First-principles data

The N-P pair (interstitial N and P on Cu's site) in Cu (Fm-3m) (108-site supercell, 3.34 Å apart, sharing 3 host neighbours, N beside 6 Cu) was studied in r²SCAN, where its off-center displacement of P equals 0.21 Å.